Formula  Symmetry  Case  measured  Functional  Remark  Calculated band gap [eV]
Ge(CN2)2  No. 118  -  -  HSE06 hybrid DFT  -  5.27
SrMgBe4N4  No. 103  -  -  HSE06 hybrid DFT  -  3.15
Cu16PdB16Se15S16  No. 1  -  -  r2SCANh  -  2.22
Li2CuNbS4  No. 111  -  -  HSE06 hybrid DFT  -  3.06
BaMg3GeN4  No. 87  -  -  DD-r2SCANH with spin-orbit coupling  -  3.79
LiCrF6  No. 33  -  -  r2SCAN+U+rVV10  -  0.89
Pr4Th6H6Se15  No. 174  -  -  HSE06 hybrid DFT  4f levels left out  1.71
ordered Mg0.25Hg0.5Cd0.25Ge0.5Si0.5P2  No. 1  -  -  G0W0 with spin-orbit coupling  -  2.00
NaO2 (sodium superoxide)  No. 62  -  -  r2SCAN meta-GGA  -  0.76
LiNi5O6  No. 12  -  -  r2SCAN meta-GGA  -  0.33
ScAl6BC6  No. 166  -  -  r2SCAN meta-GGA  -  0.81
Zn6Ga10Ge9N26  P3  -  -  r2SCAN meta-GGA  -  1.98
Y2BeO4  Pnma  start: r²SCAN  -  GW (G0W0 from r2SCAN)  -  6.52
CsBiO3  No. 194  -  -  HSE06 hybrid DFT  -  2.80
Na2SiH6  P42/mnm  -  -  HSE06 hybrid DFT  -  2.84
ordered ZnSn0.5Ge0.5As2  No. 82  -  -  HSE06 hybrid DFT  -  0.88
ThP2O7  P-1  -  -  HSE06 hybrid DFT  -  7.37
InTaF6  No. 148  -  -  HSE06 hybrid DFT  -  4.86
cinnabar cadmium telluride  No. 154  -  CdTe (F-43m): band gap = 1.45 eV (298 K)  HSE06+D3  -  1.08
AgCd3InTeSe4  Cm  -  -  r2SCAN+rVV10  -  0.49
CuUO3Cl  No. 74  -  -  r2SCAN+rVV10  -  0.55
Bi9Sc6Ga8IrO36  No. 3  -  -  HSE06 hybrid DFT  -  2.62
Cs2TeBr2F4  P-1  -  -  HSE06 hybrid DFT  -  4.04
MgCdTe2  P-4m2  -  -  HSE06 hybrid DFT  -  2.37